Computed values

bare Ir(111) surface, surface Ir atom (bonded to 9 Ir, and to C of the adsorbate; 0.1 Å above the adsorbate-free surface's top heavy atom; one of 2 alike) beside intact adsorbed CH2, adsorbate coverage of 0.98 per nm² by PBEsol ΔSCF on r2SCAN+rVV10 geometries (remark: at best metastable, as a reacted form is lower) -> BE(Ir 4f7/2) relative to the Fermi edge with single-line experimental calibration 60.52 eV, XPS chemical shift of Ir 4f7/2 from the substrate component -0.29 eV